When Ca2BaP2 (P-3m1) is calculated with PET-MAD-S 1.6+D3(BJ) (machine-learned potential), the cell volume per atom is 30 Å^3/atom.

When Zn2Mg3O5 (R-3m) is calculated with G0W0+BSE, the binding energy E_bind of the lowest momentum-direct exciton is 0.427 eV and the refractive index n at 589 nm with electron-hole interaction is 1.901.

When Zn3Mg3S4Se2 (P3m1) is calculated with PET-MAD-S 1.6 (machine-learned potential), the formation energy per atom is -1.3 eV per atom.

When ZnCdTe2 (Pmm2) is calculated with r²SCAN, the lowest optical phonon frequency at Γ (imaginary shown as negative) is 28.10 1/cm.

When Zr2Si (I4/mcm) (at the lattice parameters of Zr2Ge) is calculated with r²SCAN, the nearest-neighbor distance averaged over all atoms is 2.803 Å and the average nearest-neighbor distance at the 10-coordinate Si site is 2.823 Å.

We ran PBEsol on PtCd2BaSi (I4mm) (remark: without LO-TO splitting) and found that its highest Γ-point phonon frequency is 330 1/cm.

When NaAlSnTeSe3 (P1) (at 6 GPa) is calculated with PBEsol, the static k value is 15.

We ran HSE03 on Zn3CdSeTe3 (Amm2) and found that its calculated energy band gap is 1.6 eV.